DFT results

When a C atom (bonded to 3 H and N; one of 4 alike) of intact adsorbed Hf(NEtMe)4 on bare Ru(0001) slab (adsorbate coverage of 0.63 per nm²) is calculated with RPBE ΔSCF on r2SCAN+rVV10 geometries (remark: not checked against measurements), the core-level C 1s binding-energy shift (relative to C bonded to 3 H and N in gaseous Hf(NEtMe)4, a mean over 4 such atoms, after adding the adsorbate-free surface's work function) is -0.51 eV.

When an O vacancy with two H inside, in amorphous InGaZnO (cation ratio In:Ga:Zn = 1:4:1) is calculated with r²SCAN (remark: a learned potential made the glass; not checked against measurements), the std. dev. of the lowest single-hop energy barrier over sites, H migration among metal sites, charge state 0 is 0.33 eV.

When ferroelectric orthorhombic (Pca2_1) Hf$_{0.5}$Zr$_{0.5}$O$_{2}$(111) sandwiched between short-circuited Pt(111) electrodes (6 cation planes thick, ordered alloy, fcc Pt strained to fit the film, abrupt single-domain model, polarization counted from cubic fluorite, polarized from bottom to top, with one O vacancy just above cation plane 1 from the bottom (by its place in the cubic fluorite), on a site that is threefold in the bulk, one per 45 Å², neutral cell) is calculated with r2SCAN+rVV10 (remark: not checked against measurements; an electrode reconstructed; the vacancy moved to another sort of site, and these values are for that one; includes a slide or shear of the stack), the energy of vacancy formation (uncorrected, O$_{2}$ reservoir at 0 K) is 2.53 eV.

We ran harmonic transition-state theory on rev-vdW-DF2 on O$_{2}$* dissociation to 2 O* on CO/Ir(111) at a coverage of 7.8 CO/nm² (A = 1.03 nm²) (remark: this method missed its lab check on clean surfaces' barriers) and found that its log10(k$_{1}$/s⁻¹), forward step, T = 200 °C is 11.5, its log10(k$_{1}$/s⁻¹), forward step, T = 300 °C is 11.8, its log10(k$_{1}$/s⁻¹), forward step, T = 400 °C is 12.0 and its log₁₀(k_−1/s⁻¹), reverse step, per site with θ = 1 for each reacting adsorbate, T = 300 °C is -7.0.

We ran r²SCAN on a suspended 0.98 nm diameter [0001]-oriented nanowire of Al$_{3}$Ir (P6$_{3}$/mmc) (38 atoms/cell, cell formula Al$_{28}$Ir$_{10}$) (remark: partly reconstructed from the ideal cut; magnetic here, unlike the bulk, perhaps spuriously; another spin state competes) and found that its electronic density of states at the Fermi energy, N(E$_{F}$) is 0.435 states/(eV atom).

We ran HSE06 on a defect pair of an interstitial H atom and substitutional Sc on the Hf site in ordered Hf$_{0.5}$Zr$_{0.5}$O$_{2}$ (Pc) (net magnetization 1 μB (q = -1), 0 μB (q = -2)) (remark: one charge is never the lowest (negative U)) and found that its ε(-1/-2) − E$_{v}$ is 3.02 eV and its E$_{c}$ − ε(-1/-2) is 2.60 eV.

We ran PBEsol on the band of the rock of CH2 bonded to C and N (mixed with the rock of CH3 bonded to C; the highest in wavenumber of 3 such; 2 modes per cell) at the reacting site after the step O-H* + Hf(NEt2)4 → O-Hf(NEt2)3* + HNEt2 on hydroxylated α-cristobalite SiO$_{2}$(101) (single silanols, 4.9 OH/nm²) (simulation cell of 1.6 nm²) (remark: not checked against measurements; the product may have lower forms) and found that its IR intensity per cell from the dynamic dipole normal to the surface is 27 km/mol.

When a Si vacancy near the interface of Si3N4 on Si(001) (1.2 Å into the Si from interface 1, at a site bonded to 2 N + 2 Si) is calculated with HSE06 (remark: one site in one model; the defect moves or rebonds away from this site; includes a wider rearrangement of the stack; its rebonding leaves an atom further out short of a bond; this method missed its lab check), the optical (vertical) transition level ε$_{opt}$(0→-1) above the valence band edge of Si is 1.39 eV, the E$_{relax}$ after vertical transition (0 → -1) is 0.39 eV, the optical (vertical) transition level ε$_{opt}$(-1→0) above the valence band edge of Si is 0.38 eV, the E$_{relax}$ after vertical transition (-1 → 0) is 0.62 eV and the 1D configuration coordinate offset ΔQ, charge states 0/-1 is 2.8 amu^½ Å.

When an ordered monolayer of the alcohol C10H5F17O (R-OH → RO* + H*, R = 1H,1H,2H,2H-perfluorodecyl, H* on a surface anion) on bare β-Ga$_{2}$O$_{3}$(010) is calculated with optB88-vdW on rev-vdW-DF2 geometries (remark: not checked against measurements; the uncoated surface has a lower, rebuilt form; a small difference, which magnifies errors; at one density or more, includes a rearrangement of the surface), the grafting energy per additional molecule between grafting densities of 1.46 and 2.91 nm⁻² (negative = favourable) is -2.6 eV.

When a Hf atom (in C8H18HfO2; bonded to 2 O, and to 3 O of the surface) of the adsorbed product of the step O-H* + O-Hf(OtBu)3* → (O)2Hf(OtBu)2* + tBuOH (earlier: Hf(OtBu)4 binds at O-H and loses OtBu as tBuOH) on hydroxylated monoclinic HfO2(-111), with 2.3 terminal OH and 2.3 bridging OH per nm² (coverage 0.76 per nm²) is calculated with PBEsol ΔSCF on r2SCAN+rVV10 geometries (remark: not checked against measurements; the product may have lower forms; less sure for a transition metal in a compound), the core-level Hf 4f7/2 binding-energy shift (relative to Hf bonded to 4 O in gaseous Hf(OtBu)4) is -0.11 eV.

We ran r2SCAN+rVV10 on a freestanding ZnO thin film with (0001) orientation and 6 cation layers derived from the wurtzite structure (P63mc) (4 each of F⁻ and H⁺ adsorbed on the positive and negative surfaces, respectively, per 2×2 cell of 36 Å²) (remark: not checked against measurements; the relaxation didn't fully converge; without spin, though a triplet is lower in r2SCAN+rVV10) and found that its cation layer 1–2 spacing change vs. bulk (layer 1 at the positive polar face) is 9.5 %, its cation layer 2–3 spacing change vs. bulk (layer 1 at the positive polar face) is 2.2 %, its cation layer 3–4 spacing change vs. bulk (layer 1 at the positive polar face) is 0.5 %, its cation layer 4–5 spacing change vs. bulk (layer 1 at the positive polar face) is 0.4 % and its cation layer 5–6 spacing change vs. bulk (layer 1 at the positive polar face) is 0.2 %.

When a silicon adatom on copper (110) is calculated with transition-state theory on PBEsol with r2SCAN+rVV10's prefactor (remark: the same calculation in r2SCAN+rVV10 missed its lab check on barriers; the prefactor is assumed, and may be tenfold off), the exchange rate per path with a surface atom at 25 °C is 1.6e+07 s⁻¹, the exchange rate per path with a surface atom at 100 °C is 2e+08 s⁻¹, the exchange rate per path with a surface atom at 250 °C is 3.5e+09 s⁻¹ and the exchange rate per path with a surface atom at 400 °C is 1.7e+10 s⁻¹.

We ran HSE06 on interstitial K in Ge4Se3S (P-1) (an ordered alloy) (remark: the guest may have taken a host atom's site; this charge state isn't settled) and found that its nearest-neighbor K-S distance (charge state -1) is 2.95 Å.

We ran r²SCAN on silicon carbide (F$\bar{4}$3m) ([210] tensile deformation with full transverse and shear relaxation) and found that its ε$_{trans}$ along [001] at ε$_{axial}$ = +15% is -4.6 %, its ε$_{trans}$ along [001] at ε$_{axial}$ = +17.5% is -5.5 %, its ε$_{trans}$ along [001] at ε$_{axial}$ = +20% is -6.5 %, its ε$_{trans}$ along [001] at ε$_{axial}$ = +22.5% is -7.5 %, its ε$_{trans}$ along [001] at ε$_{axial}$ = +25% is -8.7 % and its ε$_{trans}$ along [001] at ε$_{axial}$ = +27.5% is -10.0 %.

When the etch step *Sn + *OH + HCl(g) + H2O(g) → *Sn-Cl + H2O(g) + H2O(g) (HCl turning OH into H2O, with H2O as the proton's relay) on hydroxylated rutile SnO2(110), with 4.7 terminal OH and 4.7 bridging OH per nm² (in-plane cell area of 1.29 nm²) is calculated with HSE06-D3(BJ)//r2SCAN+rVV10 (remark: not checked against measurements; sensitive to the slab's thickness), the E$_{coads}$ (both molecules before reaction, negative when bound) is -1.01 eV, the ΔE (separated reactants → separated products) is -0.49 eV, the reaction energy from separated reactants to adsorbed products is -1.52 eV and the combined desorption energy of the two volatile products is 1.02 eV.

When the polar Pca2₁ phase of Hf$_{0.5}$Zr$_{0.5}$O$_{2}$ with 6.25 cat.% Li and compensating vacancies on 4.69% of O sites (stress-free, Hf$_{15}$Zr$_{15}$Li$_{2}$O$_{61}$ SQS supercell, one configuration) is calculated with HSE06 (remark: not checked against measurements; the polar phase is strongly distorted), the K$_{VRH}$ is 185 GPa and the G$_{VRH}$ is 84 GPa.